Simulation summary

r2SCAN+rVV10 gives the band of the antisymmetric N-H stretch of weakly hydrogen-bonded NH2 bonded to Si (one mode per cell) at the reacting site after the step N-H* + Hf(NMe2)4 → N-Hf(NMe2)3* + HNMe2 on amorphous Si3N4 with 4.3 NH2 and 4.3 NH per nm² (1.2 nm² cell) (remark: such values missed their lab check in r2SCAN+rVV10; one small patch, and a learned potential made the glass; the product may have lower forms; rough for a hydrogen-bonded group) an anharmonic wavenumber ν̃_anh (Morse approximation) of 3394 cm-1. r2SCAN+rVV10 gives the band of the O-H stretch of weakly hydrogen-bonded OH bonded to Si (the higher in wavenumber of 2 such; 2 modes per cell) at the reacting site before the step O-H* + Mo(NtBu)2(NMe2)2 → O-Mo(NtBu)2(NMe2)* + HNMe2 on α-cristobalite SiO2(101) surface with 4.9 single silanol groups per nm² (1.6 nm² cell) (remark: such values missed their lab check in r2SCAN+rVV10; rough for a hydrogen-bonded group) an anharmonic wavenumber ν̃_anh (Morse approximation) of 3582 cm-1.